Calculated properties

formula & space group & system & theory & result & experimental value \\
\hline
SbTe2 & P-3m1, trigonal & - & DFT (r2SCAN) & spin polarisation of the current, negative for the minority spin 0.00 %; lowest plasma frequency of any direction 6.94 eV; highest plasma frequency of any direction 8.13 eV; resistivity times mean free path 10.1 10⁻¹⁶ Ω m²; resistivity times mean free path, along the best axis 8.6 10⁻¹⁶ Ω m²; resistivity times mean free path, along the worst axis 11.0 10⁻¹⁶ Ω m² & - \\
CsCl-type VFe & - & (111) slab & DFT (r2SCAN) & surface energy 2.81 J/m2 & - \\
NaZn2GaTe4 & I-42m, tetragonal & temperature: 300, bands: hse06, carriers: holes, doping: 19 & phonons at Γ and the response to a field (r2SCAN) & static permittivity, as AMSET was given it 10.2; polar phonon's effective energy 22 meV & - \\
CaV2O6 & C2/m & - & DFT (r2SCAN) & electronic permittivity 3.74; lowest optical vibration at Γ 113 cm⁻¹; highest vibration at Γ, with the longitudinal shift 1051 cm⁻¹ & - \\
Mg4Te3Se & P-4m2, tetragonal & - & r2SCAN+rVV10 & computed least direct gap 2.76 eV & - \\
orthorhombic calcium zirconium trioxide & - & - & r2SCANh & static dielectric constant 35.5 & static permittivity = 28 (ceramic, 293 K, at 5 GHz) \\
Sc2GeO5 & C2/c & - & hybrid DFT (HSE06) & computed least direct gap 6.11 eV & - \\
Zn4BeS5 & I-4m2, tetragonal & - & DFT (r2SCAN) & lattice thermal conductivity along a at 300 K by the Boltzmann equation in r2SCAN 21.37 W/(m K); lattice thermal conductivity along b at 300 K by the Boltzmann equation in r2SCAN 21.37 W/(m K); lattice thermal conductivity along c at 300 K by the Boltzmann equation in r2SCAN 15.85 W/(m K); free path beyond which half of the heat is carried at 300 K by the Boltzmann equation in r2SCAN 231.2 nm; mean lattice thermal conductivity with one isotope of each element at 300 K by the Boltzmann equation in r2SCAN 20.66 W/(m K); share of the heat-carrying phonons' scattering that is by four-phonon collisions at 300 K by the Boltzmann equation in r2SCAN 12.3 % & - \\
HgCdBe2S4 & I-42m & (102) surface & r2SCAN+rVV10 & ionization potential 6.10 eV & - \\
Sc2ZrOs2Cd & P4/mmm, tetragonal & - & DFT (r2SCAN) & highest vibration at Γ, without the longitudinal shift 299 cm⁻¹; lowest optical vibration 80 cm⁻¹; root-mean-square frequency of the vibrations 154 cm⁻¹ & - \\
Fe8Co2Si & C2/m, monoclinic & gap: HSE06, wavelength: 193, period: 100, width: 30, height: 150 & r2SCAN, with independent particles & film's refractive index n at 193 nm 1.37; film's extinction coefficient k at 193 nm 1.62 & - \\
La4IrSe3 & Cmmm & - & r2SCAN+rVV10 & redness a* less yellowness b* 15.5 & - \\
CdSn3Ta2O9 & Cm & - & G0W0 with spin-orbit coupling & computed band gap 3.51 eV & - \\
Mg3ZnO4 & Pm-3m, cubic & - & r2SCAN+rVV10 & lattice thermal conductivity along a at 300 K by the Boltzmann equation in r2SCAN 25.02 W/(m K); lattice thermal conductivity along b at 300 K by the Boltzmann equation in r2SCAN 25.02 W/(m K); lattice thermal conductivity along c at 300 K by the Boltzmann equation in r2SCAN 25.02 W/(m K); free path beyond which half of the heat is carried at 300 K by the Boltzmann equation in r2SCAN 152.5 nm; mean lattice thermal conductivity with one isotope of each element at 300 K by the Boltzmann equation in r2SCAN 26.06 W/(m K); share of the heat-carrying phonons' scattering that is by four-phonon collisions at 300 K by the Boltzmann equation in r2SCAN 8.7 % & - \\
Sn5Te6 & C2/m & temperature: 300 & DFT (r2SCAN) & share of the heat-carrying phonons' scattering that is by four-phonon collisions at 300 K by the Boltzmann equation in r2SCAN 14.2 %; free path beyond which half of the heat is carried at 300 K by the Boltzmann equation in r2SCAN 10.0 nm & - \\
Y5Si3H & P63/mcm, hexagonal & - & DFT (r2SCAN) & resistivity times mean free path 32.2 10⁻¹⁶ Ω m²; resistivity times mean free path, along the best axis 21.3 10⁻¹⁶ Ω m²; resistivity times mean free path, along the worst axis 43.4 10⁻¹⁶ Ω m²; spin polarisation of the current, negative for the minority spin 0.00 % & - \\